Simulation summary

formula, space group, functional, DOS at E_F [per eV per atom]
Ga₄Rh₃Ru, P4/mmm, r2SCAN, 0.21
Ti2AsTe2, R-3m, r²SCAN+rVV10, 0.45
PdZrP, P6̄2m, r2SCAN, 0.68
Ga₂InRh₃, P4/mmm, r2SCAN, 0.27
WTa₃Te₂S₆, Imm2, r²SCAN+rVV10, 0.52
Zn₆Ag₅Mg, Immm, r2SCAN, 0.24
MoTaZr, Imma, r2SCAN, 0.99
Ni₂MgY₂, P4/mbm, r2SCAN, 0.72
SnPtYb, P6̄2m, r2SCAN, 1.10
MnYB₄, Pbam, r2SCAN, 0.26
CaPd3O4, Pm-3n, r2SCAN, 0.13
ZnIrZr, Cmcm, r2SCAN, 0.37
CuPdIrLa₂, P4/nmm, r2SCAN, 0.35
CoFe₄, R3̄m, r2SCAN, 0.37
ScTi2Ni4Ge4, Immm, r2SCAN, 0.65
Al₄Zn, R3̄m, r2SCAN, 0.34
Zn₂Ba, C2/c, r2SCAN, 0.54
In₂IrHf₆, P6̄2m, r2SCAN, 0.87
Rh₃TiLa₂As₄, P4̄m2, r2SCAN, 0.28
PtNi₈Zr₃, R3m, r2SCAN, 0.67
Mg6NiPt5, Cmmm, r2SCAN, 0.21
Bi2PtO4, P4/ncc, r2SCAN, 0.15
La2Rh3AgSn4, P-4m2, r2SCAN, 0.67
ZnCoZr₆, I4/mmm, r2SCAN, 0.81